According to hybrid DFT (HSE06), AgRhPbS4 (space group Imma) has a calculated band-gap energy of 0.8 eV. At the optB88-vdW level, In₂Zn₂MgO₆ (space group No. 160) shows a calculated E_g^dir of 0.904 eV. According to WC, AuNa₃Te₂ (space group No. 167) has a calculated band-gap energy of 1.8 eV. At the r2SCAN+rVV10 level, SnHfS4 (space group R3m) shows an atomic volume of 22 Å^3/atom.